Computed values

amorphous InGaZnO4 quenched at 270 K/ps, O atom (bonded to 2 In and 2 Zn; 3.89 Å from the defect) at two interstitial H from a split H2 (charge 0; as one H on metal and a hydroxyl; the metals nearest to either H are Zn at 1.7 Å, In at 2.1 Å, Zn at 2.5 Å, Zn at 2.5 Å and In at 2.7 Å); HSE06 on r2SCAN geometries (remark: such values missed their lab check; a learned potential made the glass); ¹⁷O quadrupole coupling C_Q (eQV_zz/h): 4.19 MHz